Calculated properties

With HSE06 hybrid DFT, we obtain for Sr2Ga2Al2Te5S3 (P1) a calculated bandgap energy of 2.45 eV.

With WC, we obtain for AgNbMoAl (P4mm) a DOS within ~0.2 eV of E_F of 0.812 states/eV per atom and a mean Fermi speed of 3.099 10⁵ m/s.

With HISS, we obtain for Mg2Li (C2/c) a calculated bandgap energy of 0.00 eV.

Calculations on Fe2Ni3Pt (P4/mmm) with HSEsol (remark: doubtful: it relaxed to a cell whose proportions differ from the given one's by over 8%) yield a cell volume per atom of 12.0 Å^3/atom.